## Ru2Al3 in I4/mmm, Fe migration by the vacancy mechanism, on Al's site, paired with a vacancy of Al
r2SCAN results
remark: this method missed its lab check; an upper bound
diffusion activation energy at constant vacancy concentration: 0.83 eV

## wurtzite BeO in P63mc, B on Be's site, net spin 0 μB at charge -1 and 1 μB at charge -2
HSE06 results
remark: it has rearranged away from the named sites; one charge is never the lowest (negative U); from an extrapolated curve; such barriers missed their lab check, and real ones can be far lower
Marcus barrier for electron capture in charge state -1: 0.48 eV
activation barrier for capture of a hole at charge -2, Marcus model: 2.35 eV

## H abstraction from CH<sub>3</sub>CH<sub>2</sub>OH* forming CH<sub>3</sub>CH<sub>2</sub>O* and H* on Rh(111) functionalized with 1.9 acac per nm², 1.57 nm² cell, acac: acetylacetonate
r2SCAN+rVV10//rev-vdW-DF2 results
remark: the same calculation in rev-vdW-DF2 missed its lab check on clean surfaces' barriers; the barrier may be too high, as the path starts above the reactants' lowest state; the slab's lower magnetic state isn't used; the clean surface's cell may differ in width
transition-state energy relative to that on the clean surface, both referenced to the gas phase: 0.04 eV

## diamond cubic Si, substitutional gallium next to substitutional tin, in its lowest form at each charge
DD-r2SCAN results
remark: the pair may not be bound
min eig(P<sub>ij</sub>), elastic dipole tensor, q = -1, E<sub>F</sub> − E<sub>VBM</sub> = 0 (positive for expansion): 8.5 eV
middle eigenvalue of the elastic dipole tensor, charge state -1, E<sub>F</sub> at the valence band maximum (positive for lattice expansion): 8.8 eV
most positive principal value of the elastic dipole tensor for charge state -1, Fermi level pinned at the VBM (positive for an expansive defect): 8.8 eV

## the reaction HCHO* → CH2* + O* on Mo(110) precovered with 3.6 PF3 per nm², 1.12 nm² cell
harmonic transition-state theory on r2SCAN+rVV10//rev-vdW-DF2 results
remark: the same calculation in rev-vdW-DF2 missed its lab check on clean surfaces' barriers
base-10 logarithm of the forward reaction rate constant in s⁻¹ at 200 °C: 7.9
base-10 logarithm of the forward reaction rate constant in s⁻¹ at 300 °C: 8.9
base-10 logarithm of the forward reaction rate constant in s⁻¹ at 400 °C: 9.6
log10 k<sub>b</sub> (s⁻¹ per site, unit coverages) at 300 °C: -6.0

## Ru in P63/mmc, free-standing 1.17 nm thick (10-10) film, 10 atomic layers, both faces Ru-terminated and cut 0.78 Å above the next layer, with 8.7 Cl atoms/nm² adsorbed in an ordered layer on the top face
RPBE on rescaled r2SCAN geometries results
remark: this method missed its lab check on elements' work functions
work function Φ averaged over both faces: 4.84 eV

## reaction Co(iPr-dad)2* → Co(CH3CH(CH3)NCHCNCH(CH3)CH3)(iPr-dad)* + H* on Si-terminated CoSi2(111) precovered with 4.0 CH3 per nm², 1.49 nm² cell, iPr-dad: 1,4-diisopropyl-1,4-diazabutadiene
r2SCAN+rVV10//rev-vdW-DF2 results
remark: the same calculation in rev-vdW-DF2 missed its lab check on clean surfaces' barriers; the layer rearranges into a higher form than its reference, and a lower one may exist; any barrier to entering the layer is left out
transition-state energy relative to the gas-phase reactant: -0.24 eV

## Si0.5Ge0.5(100), with OH on each dimer's Si and H on its Ge, on alternate sides of the row, etch step (*Ge)(*GeH)(*Si)Si(OH) + HF(g) + HF(g) → (*Ge)(*GeH)(*Si)SiF + HF(g) + H2O(g) (HF replacing OH, with a second HF as the proton's relay), at a site where one Si atom starts bonded to O at 1.66, Si at 2.37, Ge at 2.39, Ge at 2.46 Å, 1.22 nm² cell
r2SCAN+rVV10 results
remark: not checked against measurements; one random arrangement of the alloy
total co-adsorption energy of the two molecules in the initial state, negative for binding: -1.19 eV
reaction energy from the separated reactants to the separated products: -0.41 eV
E(adsorbed products) − E(separated reactants): -1.29 eV
desorption energy of the two gaseous products together: 0.88 eV

## gas-phase reaction Hf(N(CH3)2)3Cp + SiH3NHSiH3 → Hf(N(SiH3)2)(N(CH3)2)3 + CpH, second reactant: a molecular model of an imide bridge; surface modeled: silicon nitride
transition-state theory with Eckart tunneling on ωB97M-V//ωB97X-D3(BJ) results
remark: not checked against measurements
base-10 logarithm of the limiting high-pressure rate constant k<sub>∞</sub> in cm³ molecule⁻¹ s⁻¹ at 300 °C: -25.9

## reaction Ni(CH3C(CH2)CH3)(tmeda)Cl* → Ni(tmeda)Cl* + CH3C(CH2)CH3* on Al-terminated NiAl(100), tmeda: tetramethylethylenediamine
harmonic transition-state theory on RPBE//rev-vdW-DF2 results
remark: no saddle, as the path falls straight to the products; a reactant or product has no intact minimum
log10 k<sub>b</sub> (s⁻¹ per site, unit coverages) at 300 °C: -2.8

## H_i near the a-ZrO<sub>2</sub>/a-Al<sub>2</sub>O<sub>3</sub> interface, 5.8 Å into the amorphous ZrO2 from interface 2, bonded to 1 O at charge +1, bonded to 2 Zr at charge -1
r2SCAN results
remark: one site in one model; a metastable level in HSE06; the H stays a proton, with its electrons on the stack's own atoms; the same calculation in HSE06 missed its lab check
0/-1 trap level above the valence band edge of amorphous ZrO<sub>2</sub>: 2.15 eV

## bare Pt(111), O atom (in C12H9Co2O6; bonded to C; O-C 1.14 Å; one of 2 alike) of reacted dicobalt hexacarbonyl tert-butylacetylene (split into C12H9Co2O6 (on Pt) and H (on Pt)), coverage 0.94 per nm²
r2SCAN ΔSCF on r2SCAN+rVV10 geometries results
remark: its lab check passed, but had no case like this; other products may be lower; a charge-transfer final state, so the main line may lie higher
binding energy of the O 1s photoemission line (zero at the Fermi level, calibrated using one measured line): 532.51 eV

## P in-diffusion at Si-terminated IrSi(011), axes b < a < c, 1.3 P atoms/nm², from its most stable site on the surface to that up to 2.15 Å deep
RPBE + harmonic transition-state theory on rescaled rev-vdW-DF2 geometries and vibrations results
remark: not checked against measurements; a lower route may have been missed; the saddle leads to a state with a displaced host atom
rate constant at 200 °C expressed as log₁₀(k/s⁻¹): -11.7
rate constant at 300 °C expressed as log₁₀(k/s⁻¹): -7.5
rate constant at 400 °C expressed as log₁₀(k/s⁻¹): -4.6

## α-Al<sub>2</sub>O<sub>3</sub> in #167, nitrogen at an interstitial site, charge +3, no free-carrier scattering, 1e20 defects/cm³, 300 K, relaxation-time approximation
HSE06 (partly with r2SCAN force constants) + T-matrix and Boltzmann transport results
remark: the same calculation in r2SCAN missed its lab check on dopants that give free carriers; the defect's scattering is probably a little low
phonon frequency at 50% cumulative lattice thermal conductivity: 3.8 THz
MFP below which phonons contribute 50% of the lattice thermal conductivity: 68 nm

## (110) face of bare tantalum, ordered monolayer of the carboxylic acid C12H22O2 (R-COOH → RCOO* + ½ H2, R = undec-10-enyl), 3.72 molecules per nm², 2 per cell
BEEF-vdW on rev-vdW-DF2 geometries results
remark: not checked against measurements
WF of the uncoated surface: 5.01 eV

## B/W(211) (single adatom)
PBEsol results
remark: not checked against measurements
energy change on adsorbing an isolated atom on the surface (negative if bound): -6.863 eV